Calculated properties

crystal  system  method  remark  result
gaseous IrOCl4  name: tetrachlorooxoiridium  binary-encounter-Bethe (BEB) theory on Hartree-Fock orbitals with an ωB97M-V threshold  not checked against measurements; its ionization threshold is unsure; Hartree-Fock's electronic state may differ from DFT's  total electron-impact ionization cross section at 12 eV 0.328 Å²; total electron-impact ionization cross section at 15 eV 1.90 Å²; total electron-impact ionization cross section at 20 eV 5.64 Å²; total electron-impact ionization cross section at 30 eV 11.2 Å²; total electron-impact ionization cross section at 50 eV 16.1 Å²; total electron-impact ionization cross section at 70 eV 17.2 Å²
α-cristobalite SiO2(101) with 4.9 single silanols per nm²  Cl atom (in BClHO; bonded to B) of the adsorbed product of the step O-BCl2* + H2O → O-BCl(OH)* + HCl (earlier: BCl3 binds at O-H and loses Cl as HCl), coverage 0.61 per nm²  HSE06 ΔSCF on r2SCAN+rVV10 geometries  not checked against measurements; the product may have lower forms  core-level Cl 2p3/2 binding-energy shift (relative to Cl bonded to B in gaseous BCl3) -1.10 eV
InGaZnO4 (R3m) with F on 2.78% of the O sites (1.4×10²¹ cm⁻³)  crystal with Ga and Zn in separate layers, periodic array of neutral dopants, site beside 1 Ga and 3 Zn, at the undoped r2SCAN lattice, site symmetry m, no spin-orbit coupling  DFT-r2SCAN  not checked against measurements; another form is close in energy, and other methods may prefer it  Fermi level above the conduction band edge (undoped host with as many electrons in jellium) 1.344 eV
Zr at the Σ5 (310)[001] symmetric tilt grain boundary in fcc Cu  most stable site, one solute atom per 0.81 nm²  DFT-r2SCAN  -  shortest Zr-Cu distance from the solute 2.72 Å; Bader charge of the Zr solute 1.67 e; Voronoi volume of the Zr solute 15.3 Å³
C out-diffusion at the Rh(111) surface  1.8 C atoms/nm², from the lowest-energy site at a depth of 2.15–4.3 Å to the lowest-energy site within 2.15 Å below the surface  RPBE + harmonic transition-state theory on rescaled rev-vdW-DF2 geometries and vibrations  -  log10 of the rate constant in s⁻¹ (200 °C) -8.3; log10 of the rate constant in s⁻¹ (300 °C) -4.6; log10 of the rate constant in s⁻¹ (400 °C) -2.0
CH* → C* + H* on Ir(211)  -  harmonic transition-state theory on rev-vdW-DF2  this method missed its lab check on barriers  log10 of the forward rate constant in s⁻¹ (200 °C) 4.4; log10 of the forward rate constant in s⁻¹ (300 °C) 6.0; log10 of the forward rate constant in s⁻¹ (400 °C) 7.1; log10 of the backward rate constant in s⁻¹ (300 °C, per site at unit coverages) 5.6
wurtzite-type AlN with magnesium substituted on 33.3% and vanadium on 16.7% of the cation sites  zero stress, single Al24Mg16V8N48 SQS, monodomain state  DFT-r2SCAN  the same calculation in r2SCAN+rVV10 missed its lab check; functionals disagree widely  piezoelectric constant d33 15.3 pm/V; piezoelectric constant d33,f of a clamped film (along c) 9.83 pm/V
N-substituted 4H-SiC (P63mc, 6.25% of C atoms replaced, dopant density 3.0×10²¹ cm⁻³)  r2SCAN cell dimensions of the dopant-free crystal, periodic neutral dopants, k site 4-fold coordinated by Si, local point group 3m, spin-orbit effects excluded  HSE06 on r2SCAN geometries  not checked against measurements; another form is close in energy, and other methods may prefer it  shift of the valence band edge on doping (aligned at the host's cores) -0.081 eV; spectral weight kept by the valence band edge 91 %; share of the valence band edge on N 0.9 %